Computed values

[rVV10] wurtzite InN: bulk modulus K = 118 GPa [lab value: bulk modulus = 125.5 GPa (wurtzite, X-ray diffraction)]
[BEEF-vdW] Ga4SnS7 (Pc): heat of formation = -0.68 eV/atom
[rVV10] AlB2-type ScB2: heat of formation = -0.80 eV/atom [lab value: formation enthalpy = -63.3 kcal/mol (298 K)]
[r2SCAN meta-GGA] anatase TiO2 (I41/amd): cohesive energy = 6.78 eV/atom [lab value: cohesive energy = 6.5625 eV per atom (anatase, 0 K)]
[DFT-LDA] hcp Gd (P6_3/mmc): bulk modulus K = 41 GPa [lab value: bulk modulus = 38.3 GPa]
[BEEF-vdW] trigonal CaZn2N2 (P-3m1): volume per atom = 12.8 A^3/atom
[DFT-LDA] orthorhombic In4Se3 (Pnnm): volume per atom = 26.0 A^3/atom
[HSEsol] cubic perovskite RbMnF3: theoretical Eg^dir = 5.40 eV